| Compound | Case | Method | Remark | Result |
|---|---|---|---|---|
| an O vacancy with 2 N in place of 2 O beside it near the interface of amorphous Al2O3 on β-Ga2O3(-201) | 1.1 Å into the amorphous Al2O3 from interface 1 | HISS | one site in one model; involves a charge at which two N have bonded as N2 or its anion; the defect moves or rebonds away from this site; includes a wider rearrangement of the stack; the same calculation in HSE06 missed its lab check | transition level above valence band of β-Ga2O3 (+4/+2) 1.18 eV; transition level above valence band of β-Ga2O3 (+2/0) 3.94 eV |
| single O vacancy in the near-interface region of an amorphous SiO₂/(010)-oriented β-Ga₂O₃ structure | 2.4 Å into the β-Ga₂O₃ layer from interface 1, site with 4 gallium neighbours | HSE06 | one site in one model; a metastable level; this method missed its lab check | transition level above valence band of β-Ga2O3 (+2/+1) 3.70 eV; transition level below conduction band of β-Ga2O3 (+2/+1) 0.50 eV; transition level above valence band of amorphous SiO2 (+2/+1) 4.19 eV; transition level below conduction band of amorphous SiO2 (+2/+1) 3.28 eV; transition level above valence band of β-Ga2O3 (+1/0) 2.93 eV; transition level below conduction band of β-Ga2O3 (+1/0) 1.26 eV |